r²SCAN predicts that an O atom (bonded to 3 Ga; 3.87 Å from the defect) at an O vacancy holding two H (charge +2; as one H on metal and a hydroxyl; the missing O was bonded to 1 Ga and 3 Zn; nearest metals Ga at 1.6 Å, Zn at 2.1 Å, Zn at 2.1 Å, Zn at 2.6 Å and In at 3.4 Å) in non-crystalline In–Ga–Zn oxide with [In]:[Ga]:[Zn] = 1:3:6 (remark: such values missed their lab check; a learned potential made the glass) has a ¹⁷O NMR quadrupolar coupling parameter C_Q of 4.19 MHz and an EFG asymmetry parameter η of 0.50. one-shot HSE06 on r²SCAN+rVV10 orbitals and geometries gives a free-standing rutile (P42/mnm) TiO2(110) slab with 4 cation layers (2×1 cell, 1 × (O → 2 Cl) on each face, 38 Å² cell) (remark: not checked against measurements; the k-mesh can miss a band edge) an IP (average of both sides) of 8.99 eV. HSE06 predicts that S on Si's site next to interstitial O in diamond cubic Si (Fd-3m) (in its lowest form at each charge) has a relaxation volume for q = +2, EF at the VBM of 11.0 Å^3, a relaxation volume in charge state +2 with the Fermi level at the conduction band minimum of 5.3 Å^3, a minimum dE_f/dε over defect orientations for biaxial tensile strain in the (001) plane, q = +2, EF at the VBM of -86 meV/%, a max. slope of formation energy vs. (001) biaxial tensile strain across orientational variants of the defect, q = +2, EF = VBM of -81 meV/%, a strain derivative of the defect formation energy for uniaxial stress along [110] (tensile strain positive), charge state +2, EF at the VBM, minimum over defect orientations of -91 meV/% and a maximum strain derivative of the defect formation energy over orientations, uniaxial tension along [110], charge state +2, Fermi level at the VBM of 11 meV/%. r²SCAN predicts that substitutional carbon neighboring hydrogen in an interstitial position (C_Ge–H_i) in Ge-I (at the measured lattice, charge 0, C3v symmetry, local vibrational mode: the 4th highest of 4) has a vibrational frequency in the harmonic approximation of 471 cm^-1, a harmonic frequency with the defect's H replaced by D of 456 cm^-1 and a harmonic LVM frequency (defect carbon as ¹³C instead of ¹²C) of 456 cm^-1. r²SCAN+rVV10 gives wurtzite AlN with Mg on 25% of the cation sites and Hf on 25% of the cation sites, with the dopants filling adjacent basal planes in turn (stress-free, Al24Mg12Hf12N48 cell) an average Born dynamical charge of Mg transverse to the c axis of 1.91 e, a Z*33(Mg), mean, with axis 3 along c of 1.83 e, an average Born dynamical charge of Hf transverse to the c axis of 3.60 e, a Z*33(Hf), mean, with axis 3 along c of 3.46 e, an average Born dynamical charge of Al transverse to the c axis of 2.58 e and a Z*33(Al), mean, with axis 3 along c of 2.90 e. r²SCAN predicts that a lanthanum-for-hafnium substitution neighboring copper in an interstitial position (La_Hf–Cu_i) in monoclinic HfO2 (#14) (charge 0, atom: Hf with 7 O at 2.02 to 2.26 Å and 1 Cu at 2.50 Å, 2.5 Å from the defect) has a ground-state Bader charge of Hf of 2.57 e and a change in Hf Bader charge relative to the perfect crystal of -0.09 e. RPBE + transition-state theory with a kT/h prefactor predicts that an In dangling bond (backed by two As and two O) near the Al2O3/In-terminated InAs(001) interface (1.0 Å into the InAs from interface 1, the upper cation-terminated (001) face of InAs against Al2O3, total charge 0, reaction: In• + HF → In-F + H) (remark: one path at one site in one model; the released atom ends up bonded, not free; an end point may not be fully relaxed; may include a change elsewhere in the stack; a carrier stays in the bands, so the reacting atoms have another charge; not checked against measurements) has a log10(k_rev/s⁻¹) with zero-point energy correction at 125 °C of 10.0 and a log10(k_rev/s⁻¹) with zero-point energy correction at 400 °C of 11.4. LAK on r²SCAN geometries predicts that an In atom (neighbours O at 2.05, 2.06, 2.07 and 2.13 Å; nearest metal Ga at 3.17 Å; 2.19 Å from the defect) at an O vacancy (charge +2; the missing O was bonded to 3 In; nearest metals In at 2.1 Å, In at 2.2 Å, In at 2.4 Å, Ga at 3.2 Å and In at 3.3 Å) in amorphous-phase InGaZnO4 (remark: such values missed their lab check, which had only other elements; a learned potential made the glass) has a QCC C_Q for In-115 of -154 MHz and an EFG asymmetry parameter η of 0.68. PBEsol ΔSCF on HSE06 geometries predicts that an Al atom (bonded to 4 O at 1.75 to 1.78 Å; 2.2 Å from the defect's centre; 4.4 Å into the amorphous Al2O3 from the interface at the Ga face (0001) of Al0.25Ga0.75N) at interstitial H (charge +1; 4.9 Å into the amorphous Al2O3 from the interface at the N face (000-1) of Al0.25Ga0.75N) in a stack of Al2O3 on (0001) Al0.25Ga0.75N (remark: atoms' shifts narrowly missed their lab check; one small model of the interface; the glass has partly ordered; the frozen core made Al's shifts 12% off in test molecules; includes this model's interface dipole) has an Al 2p XPS chemical shift relative to the average binding energy inside defect-free Al0.25Ga0.75N of 1.69 eV, a ΔE_init(Al 2p) relative to the mean binding energy inside defect-free Al0.25Ga0.75N of 0.94 eV and a total Al 2p BE shift minus its initial-state part (ref. mean line inside defect-free Al0.25Ga0.75N) of 0.75 eV. HSE06 gives Zr substituting for Mo next to O substituting for S in free-standing single-layer 2H-MoS2 (remark: such sites, shapes and spins missed their lab check) a Zr Bader charge, charge state 0 of 2.03 e, a nearest-neighbor distance of the O atom (to Mo) in the 0 charge state of 2.02 Å, an O Bader charge, charge state 0 of -1.14 e, a spin magnetic moment per supercell, charge state -1 of 1 Bohr magnetons, a nearest-neighbor distance of the Zr atom (to O) in the -1 charge state of 2.07 Å and a Zr Bader charge, charge state -1 of 2.01 e. one-shot HSE06 on r²SCAN+rVV10 orbitals and geometries predicts that a vacuum-separated Hf0.5Zr0.5O2 (111) slab containing 6 cation layers and constructed from the monoclinic structure (space group P21/c) (Hf and Zr in alternate planes, bare, doped with 1 Ge for Hf per 49 Å² cell, dopants in the middle layers) (remark: not checked against measurements) has a reaction energy for Ge doping that consumes rutile GeO2 and yields monoclinic HfO2 of 1.128 eV per Ge. HSE06 predicts that In_i near the amorphous SiO2/amorphous InGaZnO4 interface, model 2 (5.1 Å into the amorphous InGaZnO4 from interface 1, bonded to 5 O at charge +3) (remark: one site in one model; the defect moves or rebonds away from this site) has a total spin moment in charge state +3 of 0.00 Bohr magnetons, a nearest-neighbour distance of the In atom (In–O), q = +3 of 2.067 Å and an IAO partial charge on In (charge state +3) of 1.24 e. PBEsol predicts that the band of the bend of OH bonded to In (mixed with the torsion of OH bonded to Si; the lower in wavenumber of 2 such; one mode per cell) at the reacting site after the step In-O-H* + HfCl4 → In-O-HfCl3* + HCl (earlier: InMe3 binds at O-H and loses Me as CH4, then H2O replaces the grafted group's Me with OH, releasing CH4 (twice)) on α-cristobalite SiO2(101) with 4.9 single silanols per nm² (1.6 nm² cell) (remark: not checked against measurements; another conformer than in r2SCAN+rVV10; the product may have lower forms) has an infrared intensity per cell for polarization perpendicular to the surface of 1.3 km/mol. HSE06 on r²SCAN geometries gives an O atom (bonded to 3 Ga at 1.84 to 2.17 Å) in amorphous Ga2O3 (defect-free, quenched sample 8) (remark: such values missed their lab check; a learned potential made the glass) a ¹⁷O NMR quadrupolar coupling parameter C_Q of 5.39 MHz. PBEsol predicts that an ordered alloy with Pt on 1 of 16 Ru sites in Ru (#194) (charge-neutral Ru15Pt cell with P-6m2 symmetry, under [0001] uniaxial tensile stress, remaining stresses zero) has a tensile Cauchy stress σ at a strain of 10% of 40.7 GPa, a tensile Cauchy stress σ at a strain of 12.5% of 41.1 GPa, a tensile Cauchy stress σ at a strain of 15% of 40.5 GPa and a tensile Cauchy stress σ at a strain of 17.5% of 39.5 GPa. r²SCAN+rVV10//rev-vdW-DF2 predicts that the reaction Ti(N(CH3)2)4(g) + SiH3N(CH3)2(g) → TiSi(s) + HN(CH3)2(g) + 4 CH3NCH2(g) + 3 H2(g) (remark: this method missed its lab check, putting depositions too far uphill) has a reaction energy (electronic) of 5.71 eV, a free energy change of the reaction at 200 °C, 1 bar of each gas of 1.20 eV, a free energy change of the reaction at 300 °C, 1 bar of each gas of 0.40 eV and a free energy change of the reaction at 400 °C, 1 bar of each gas of -0.41 eV. r²SCAN on HSE06 geometries predicts that a hafnium-for-zirconium substitution neighboring an oxygen self-interstitial (Hf_Zr–O_i) in monoclinic ZrO2 (#14) (charge -1, spin 1/2, about C1 symmetry, nucleus: Zr with 8 O at 2.07 to 2.36 Å, 2.21 Å from the atom with the most spin) (remark: this charge is never the stable one; the isotropic part is numerically unsure by about 3 MHz; the isotropic part lacks core polarization; in a test radical the isotropic part was over 25% off the all-electron value) has a ⁹¹Zr isotropic hyperfine coupling constant of 11.1 MHz. HSE06 predicts that a copper-for-magnesium substitution (Cu_Mg) in rock-salt MgO (charge 0, spin 1/2, about D4h symmetry, nucleus: O with 1 Cu at 2.03 Å and 5 Mg at 2.11 to 2.17 Å, 2.03 Å from the atom with the most spin, mean of 2 alike) has a ¹⁷O isotropic hyperfine coupling constant of -37.2 MHz, an A_dip(¹⁷O) (A∥ = A_iso + 2A_dip) of -12.9 MHz, an e²qQ/h for ¹⁷O of -2.74 MHz, an EFG asymmetry parameter η of 0.00, a local spin population from Voronoi analysis of 0.070 electrons and a site-projected net spin of s character (PAW sphere) of 0.005 electrons. r²SCAN gives interstitial C in ZrSi2 (Cmcm) (under 1 bar each of CH4 and H2, if no compound forms) (remark: not checked against measurements) a log10 of the carbon solubility (atoms per host atom) at 100 °C of -44.3, a log10 of the carbon solubility (atoms per host atom) at 400 °C of -22.4 and a log10 of the carbon solubility (atoms per host atom) at 800 °C of -12.0. DD-PBE0 on r²SCAN geometries predicts that an V atom dissolved interstitially in amorphous Si3N4 (charge +4, Fermi level at the gap centre, ⟨lowest-energy site⟩ averaged over the simulation cells) (remark: not checked against measurements; a learned potential made the glass; charge or spin leaves the guest in some cells; the guest binds to a flaw of the glass in some cells) has an incorporation energy relative to an isolated V atom of -0.02 eV. harmonic transition-state theory on rev-vdW-DF2 gives the reaction Al(dmap)(CH3)* → Al(dmap)* + CH3* on Al/Ni-terminated NiAl(110) precovered with 3.2 Al(CH3) per nm² (0.94 nm² cell, dmap: 1-dimethylamino-2-propoxide) (remark: this method missed its lab check on clean surfaces' barriers) a log10(kf/s⁻¹) at 200 °C of 1.7, a log10(kf/s⁻¹) at 300 °C of 3.8, a log10(kf/s⁻¹) at 400 °C of 5.2 and a log10 of the reverse rate constant in s⁻¹ at 300 °C, per site at unit coverages of 8.7. TASK gives interstitial O near the interface of HfO2 on Si(001) (0.6 Å into the Si from interface 2, the lower (001) face of Si against HfO2, bonded to 2 Si at charge +2, bonded to 2 Si at charge 0) (remark: one site in one model; the same calculation in HSE06 missed its lab check) an Et − Ev (+2/0), Si of 0.20 eV. RPBE//rev-vdW-DF2 gives N(ads) on NbSi2(10-12) (Si termination, Cl precoverage 3.9 nm⁻²) (surface cell area 1.53 nm²) (remark: the same calculation in rev-vdW-DF2 missed its lab check on clean surfaces) an E_form using NH3 gas and H2 gas as references of -0.10 eV. rev-vdW-DF2 gives the band of the wag of NH2 bonded to Si (mixed with the motion of the slab's own bonds; 6 modes per cell) on β-Si3N4(10-10) with NH2 and NH coverages of 4.5 and 4.5 nm⁻² (cell area 1.3 nm²) (remark: such values missed their lab check in r2SCAN+rVV10; less sure, as it couples to atoms that were held) a mean harmonic wavenumber weighted by IR intensity of 696 cm^-1.